DFT results

Calculations on ordered Cd₀.₅Hg₀.₅S in No. 156 (uniaxial ε_[112̄0] = +2%, ε_⊥ = 0) with PET-OMat-S (machine-learned potential) yield a strain energy E_s of 2.480 meV atom⁻¹ and a uniaxial stress (tension positive) of 1.468 GPa.

With GGA-PBEsol, we obtain for NbZrN2 in P-6m2 a density of states within about 0.2 eV of the Fermi energy of 0.377 states/eV per atom, a direction-averaged Drude plasma frequency of 4.281 eV, a basal-plane Drude plasma energy ħω_p of 3.564 eV, a Drude plasma frequency for light polarized along c of 5.439 eV, a bulk resistivity × MFP, directional mean of 12.84 10⁻¹⁶ Ω m² and a resistivity–mean free path product in the basal plane of 18.17 10⁻¹⁶ Ω m².

Calculations on In₄AlGaSe₃S₃ in No. 8 (+1% isotropic strain within the (001) plane) with PBE+D3(BJ) yield a cell length a of 11.40 angstrom, a b of 3.942 angstrom, a c lattice constant of 13.47 angstrom, a ρ_calc of 5.216 g/cm3, an average nearest-neighbor distance of 2.550 angstrom and a shortest Se–neighbor distance in the first coordination shell of 2.647 angstrom.

With GGA-PBEsol, we obtain for CsRbZrBr₃I₃ in No. 5 a volume per atom of 39 Å^3/atom.